DFT results

We ran r²SCAN+rVV10 on a neutral Bi vacancy (VBi) in CdBiSb (P1, triclinic) and found that its vacancy-induced change in total magnetic moment is 0.00 Bohr magnetons.

When a neutral Pt vacancy in Pt (Fm-3m) is calculated with r²SCAN+rVV10, the vacancy-induced change in total magnetic moment is 0.00 Bohr magnetons.

We ran r2SCAN meta-GGA on a neutral O vacancy (VO) in La$_2$NiO$_4$ (P4$_2$/ncm, tetragonal) and found that its vacancy-induced change in total magnetic moment is 0.00 Bohr magnetons.

We ran r²SCAN+rVV10 on a neutral Cd vacancy in Cd2ZnTe2S (Cmc21) and found that its vacancy-induced change in total magnetic moment is 0.00 Bohr magnetons.

We ran r2SCAN meta-GGA on a neutral O vacancy (VO) in cubic CdMn$_7$O$_{12}$ and found that its vacancy-induced change in total magnetic moment is 2 Bohr magnetons.

When a neutral Ca vacancy (VCa) in Ca$_2$Pd$_2$Ga (C2/c, monoclinic) is calculated with r2SCAN meta-GGA, the vacancy-induced change in total magnetic moment is 0.00 Bohr magnetons.

When a neutral Se vacancy (VSe) in Pb$_7$Bi$_4$Se$_{13}$ (C2/m, monoclinic) is calculated with r2SCAN meta-GGA, the vacancy-induced change in total magnetic moment is 0.00 Bohr magnetons.

We ran r2SCAN meta-GGA on a neutral O vacancy (VO) in LaGeSbO$_6$ (P312, trigonal) and found that its vacancy-induced change in total magnetic moment is 0.00 Bohr magnetons.

We ran r2SCAN meta-GGA on a neutral Pd vacancy (VPd) in La$_2$Pd$_2$Pb (P4/mbm, tetragonal) and found that its vacancy-induced change in total magnetic moment is 0.00 Bohr magnetons.

When a neutral Zn vacancy (VZn) in KCuZnTe$_2$ (I$\bar{4}$m2, tetragonal) is calculated with r2SCAN meta-GGA, the vacancy-induced change in total magnetic moment is 0.00 Bohr magnetons.

We ran r²SCAN+rVV10 on a neutral Ag vacancy in Ag2HgSiTeS3 (Cm) and found that its vacancy-induced change in total magnetic moment is 0.00 Bohr magnetons.

When a neutral N vacancy (VN) in HfTa$_2$N (P4/nmm, tetragonal) is calculated with r2SCAN meta-GGA, the vacancy-induced change in total magnetic moment is 0.00 Bohr magnetons.

When a neutral Ta vacancy (VTa) in MnTaO$_4$ (P$\bar{1}$, triclinic) is calculated with r2SCAN meta-GGA, the vacancy-induced change in total magnetic moment is 3 Bohr magnetons.

We ran r2SCAN meta-GGA on a neutral O vacancy (VO) in brownmillerite Sr$_2$In$_2$O$_5$ (Ima2, orthorhombic) and found that its vacancy-induced change in total magnetic moment is 0.00 Bohr magnetons.

We ran r2SCAN meta-GGA on a neutral O vacancy (VO) in Sr$_2$NbO$_4$ (I4/mmm, tetragonal) and found that its vacancy-induced change in total magnetic moment is 0.23 Bohr magnetons.

When a neutral O vacancy (VO) in Ba$_2$Ru$_7$O$_{18}$ (P$\bar{1}$, triclinic) is calculated with r2SCAN meta-GGA, the vacancy-induced change in total magnetic moment is 0.01 Bohr magnetons.